With Boltzmann equation in PET-MAD, on a structure that the potential relaxed and DFT didn't, we obtain for trigonal BaCu$_{2}$SiTe$_{4}$ [P3$_{1}$21, #152] (temperature: 300) a MLIP-BTE fraction of phonon thermal conductivity arising from intermode tunneling at 300 K of 13.99 %, a τ$_{4ph}$⁻¹/τ$_{tot}$⁻¹ for heat-carrying phonons at T = 300 K (machine-learned potential, Boltzmann equation) of 7.0 %, a phonon mean free path at which the normalized cumulative κ$_{L}$ reaches 0.5 (BTE with an MLFF, T = 300 K) of 37.9 nm, an aa component of the lattice thermal conductivity tensor at 300 K (phonon Boltzmann equation, ML interatomic potential) of 1.08 W m-1 K-1, a lattice thermal conductivity along the b axis at 300 K from the Boltzmann transport equation with a machine-learning potential of 1.08 W m-1 K-1 and a lattice thermal conductivity along [001] at 300 K obtained by solving the BTE with MLIP force constants of 1.17 W m-1 K-1.
Calculations on the hexagonal LaSm$_{2}$Th$_{4}$N$_{7}$ (0001) surface [P6$_{3}$/mmc, #194] with DFT (r2SCAN) yield an E$_{surf}$ of 1.21 J/m^2.